At the PBE0-D3(BJ) level, gaseous [Zn(NHtBu)2]2 shows a shortest Zn-N bond in the coordination sphere of the central atom of 1.831 Å, a longest Zn–N distance from central atom to ligand of 2.012 Å, an IAO partial charge of the central Zn atom of 1.37 e, an atoms-in-molecules (AIM) charge of the central Zn atom of 1.10 e and a central atom–central atom distance of 2.788 Å.